Computed values

crystal; symmetry; system; theory; remark; result
amorphous InGaZnO4 of low density (5.24 g/cm³); -; O atom (bonded to 2 Ga and 1 Zn at 1.84 to 2.04 Å), defect-free, quenched sample 5; r²SCAN with semicore states; "such values missed their lab check; a learned potential made the glass; the sign means little, as η is near 1"; ¹⁷O quadrupole coupling constant (C_Q) 5.57 MHz
4H-carborundum; -; H–vacancy complex (H_i–V_C), 4H phase, q = +1, C lattice site with 4 C–Si distances of 1.89 Å; r2SCAN; such values missed their lab check; "initial-state ΔEB(C 1s) w.r.t. perfect crystal (avg. of 2 atoms at r = 2.8 Å from defect center, lower-valued of 2 site types at this r) 0.39 eV; initial-state ΔEB(C 1s) w.r.t. perfect crystal (avg. of 2 atoms at r = 2.8 Å from defect center, higher-valued of 2 site types at this r) 0.62 eV; initial-state ΔEB(C 1s) w.r.t. perfect crystal (avg. of 2 atoms at r = 3.0 Å from defect center, lower-valued of 2 site types at this r) 0.74 eV; initial-state ΔEB(C 1s) w.r.t. perfect crystal (one atom at r = 3.0 Å from defect center, higher-valued of 2 site types at this r) 0.81 eV; C 1s EB(defective) − EB(pristine) in the initial-state picture for an atom 3.1 Å from the defect centre 0.82 eV; C 1s EB(defective) − EB(pristine) in the initial-state picture for an atom 3.5 Å from the defect centre 0.43 eV"
an isolated pair of neutral Na and Zn atoms; -; lowest electronic state found, positive if the Zn end is positive; scalar-relativistic r²SCAN; -; "dipole moment μ at an interatomic distance of 0.45 Å 1.01 D; dipole moment μ at an interatomic distance of 0.5 Å 0.64 D; dipole moment μ at an interatomic distance of 0.6 Å 1.43 D; dipole moment μ at an interatomic distance of 0.7 Å 0.75 D; dipole moment μ at an interatomic distance of 0.8 Å -3.04 D; dipole moment μ at an interatomic distance of 0.9 Å -3.25 D"
amorphous Ga-Zn-O with Ga:Zn = 1:2; -; "Ga atom (neighbours O at 1.86, 1.88 and 1.94 Å; nearest metal Zn at 3.17 Å; 1.72 Å from the defect) with the most spin in its sphere at an O vacancy (charge +1; the missing O was bonded to 2 Ga and 2 Zn; nearest metals Ga at 1.7 Å, Zn at 2.4 Å, Zn at 2.7 Å, Ga at 2.9 Å and Zn at 3.3 Å)"; r2SCAN; "not checked against measurements; a learned potential made the glass; it may ionize in a larger cell; this method's Ga and In couplings were 30 to 70% too small in two measured radicals; the isotropic part lacks core polarization; this form is never the stable one in HSE06"; "Fermi contact term of the ⁶⁹Ga nucleus 3578 MHz; ⁶⁹Ga hyperfine tensor principal component with the smallest absolute value 3506 MHz; principal ⁶⁹Ga HFCC (middle in magnitude) 3507 MHz; ⁶⁹Ga hyperfine coupling Azz (largest-magnitude principal value) 3722 MHz"
substrate-free ZrO2 film 3 cation layers thick, cut parallel to the (211) plane of the antipolar Pbca crystal; -; indices defined for lattice constants 10.1, 5.3, 5.1 Å, nothing adsorbed; r²SCAN+rVV10; not checked against measurements; "average metal–oxygen bond distance for surface O bonded to 2 cations 2.00 Å; mean net Bader charge of surface O coordinated to 2 metal atoms -1.25 e; average metal–oxygen bond distance for surface O bonded to 3 cations 2.17 Å; mean net Bader charge of surface O coordinated to 3 metal atoms -1.34 e; average metal–oxygen bond distance for surface O bonded to 4 cations 2.19 Å; mean net Bader charge of surface O coordinated to 4 metal atoms -1.35 e"
YF3(010) surface; -; reaction Y* + 3 F* + 2 Sn(acac)2(g) → Y vacancy + YF(acac)2(g) + 2 SnF(acac)(g) at a top Y atom (originally bonded to 8 F), surface area of 1.66 nm² per cell; r²SCAN+rVV10; this method missed its lab check on which materials etch; net reaction energy per atom removed 4.89 eV
Ta solute at the (11-23)[1-100] STGB in hcp Ru; -; solute coverage of 1.21 nm⁻²; r2SCAN; this method missed its lab check; most negative segregation energy among the sites, from the most stable site in bulk Ru (negative = attractive) -0.85 eV
3C-SiC crystal (F-43m) with 3.0×10²¹ tellurium atoms per cubic centimeter incorporated on 6.25% of its carbon sites; -; periodically doped with neutral impurities, r2SCAN cell parameters from before doping, excluding SOC; TASK on r²SCAN geometries; not checked against measurements; "rigid-band Fermi level above the CBM of the pristine host at the same electron density 1.512 eV; N(EF) of the undoped host with rigid bands filled to the same electron concentration 7.5e+21 per eV per cm³"
unpassivated germanium (100) in the p(2×2) tilted-dimer structure; -; "C atom (in CH3; bonded to 3 H, and to Ge of the surface) of reacted AlMe3 (split into C2H6Al (on Ge) and CH3 (on Ge)), θ = 0.78 nm⁻²"; r²SCAN on r²SCAN+rVV10 geometries; other products may be lower; "ground-state q_Bader(C) -0.26 e; Bader charge of C with the core hole (hole charge included) -1.20 e; core-hole-induced increase in the adsorbate's Bader electron count (overestimates CT) 0.43"
aqueous [Ag(C6H5N3)(H2O)3]⁺; -; "roughly tetrahedral, singlet, ligand bound by 1 ring N, protonated at ring N; ligand, in any protonation state: benzotriazole"; B3LYP-D4/C-PCM with no outer waters; a structure keeps a stray imaginary mode; "d(O–H) of the most positively charged hydrogen 0.971 Å; ZPE correction 469.6 kJ mol⁻¹; coordination number of Ag 4"
interstitial B at the coincidence interface of Al-terminated θ-CuAl2(001) with TiN(001); -; most stable site, one solute atom per 0.72 nm², matched at 1:4 surface cells, rotated by 0°, TiN strained by 0.3% and 0.3%; r2SCAN; an idealized interface, with no sites tried inside the TiN; "d_min(B-Al) at the B solute 2.28 Å; d_min(B-Ti) at the B solute 2.70 Å; d_min(B-Cu) at the B solute 3.09 Å; atoms-in-molecules (AIM) charge of the B solute atom -2.79 e; volume of the Voronoi polyhedron around the B solute 12.0 Å³"
gaseous Hf(OiPr)3; -; name: triisopropoxohafnium; ωB97M-V//ωB97X-D3(BJ); not checked against measurements; "IP_vert 6.01 eV; AIE 5.66 eV; vertical first electron affinity 0.27 eV; electron affinity (adiabatic) 0.34 eV; first VDE of the corresponding monoanion 0.40 eV"
CeO2; Fm-3m; fluorite-type structure, in tension along [111], other stresses relaxed; r2SCAN; -; "strain energy at 1% tensile strain 0.6 meV/atom; strain energy at 2.5% tensile strain 3.7 meV/atom; strain energy at 5% tensile strain 13.9 meV/atom; strain energy at 7.5% tensile strain 29.1 meV/atom; strain energy at 10% tensile strain 48.0 meV/atom; strain energy at 12.5% tensile strain 69.1 meV/atom"
AlH2(N(CH3)2) adsorbed on Al/Ir-terminated IrAl(110); -; -; rev-vdW-DF2; a bond is so stretched that an adsorbate may be little more than its pieces; "ΔZPE_ads 0.04 eV; adsorbate net charge from Bader charge analysis 0.91 e; work function change upon adsorption at one adsorbate per 1.02 nm² -0.80 eV; harmonic ν_max of the adsorbate 2994 1/cm"
gaseous CH3CCl2; -; -; ωB97M-V//ωB97X-D3(BJ); not checked against measurements; AIE 7.56 eV
wet-etch step in which H3PO4 in water breaks the Si-N bond of the SiCN cluster model Si(CH3)(NH2)2-NHSiH3; -; associative pathway, 3 additional explicit waters, etchant concentration 1 mol/L; LC-ωPBE-D3(BJ)/SMD//B3LYP-D4; this method missed its lab check; "G(reactant complex) − G(separated reactants) at 25 °C -21.0 kJ mol⁻¹; ΔG‡(TS1) vs. separated reactants (Si–O formation, 25 °C) 5.0 kJ mol⁻¹; Gibbs free energy at 25 °C of adduct intermediate Int1 referenced to the infinitely separated reactants -37.3 kJ mol⁻¹; ΔG(TS2, 2 H transfers) vs. separated reactants at 25 °C -31.5 kJ mol⁻¹; ΔG(IM2) relative to isolated reactants (adduct, T = 25 °C) -70.3 kJ mol⁻¹; free energy of the third transition state (2 hydrogen transfers) relative to the isolated reactants at 25 °C -16.0 kJ mol⁻¹"